{"formula": "Cs2SnBrF5", "sg": "I4mm", "xc": "r2SCAN+rVV10", "ρ [g/cm^3]": 4.62, "energy above the convex hull of competing phases [meV/atom]": 50, "cohesion energy [eV per atom]": 3.97}
{"formula": "orthorhombic TbNi₂BeB₅", "sg": "Imm2, orthorhombic", "xc": "r2SCAN", "ρ [g/cm^3]": 6.69, "density of states at the Fermi level [per eV per atom]": 0.346}
{"formula": "orthorhombic Hf₂Ti₅Al₁₃", "sg": "Pmmm, orthorhombic", "xc": "r2SCAN", "ρ [g/cm^3]": 4.83, "energy above the convex hull of competing phases [meV/atom]": 23, "cohesion energy [eV per atom]": 4.60, "density of states at the Fermi level [per eV per atom]": 0.40}
{"formula": "orthorhombic ScTi₂Sb", "sg": "Cmcm, orthorhombic", "xc": "r2SCAN+rVV10", "ρ [g/cm^3]": 5.44, "energy above the convex hull of competing phases [meV/atom]": -29, "cohesion energy [eV per atom]": 4.86, "density of states at the Fermi level [per eV per atom]": 0.84}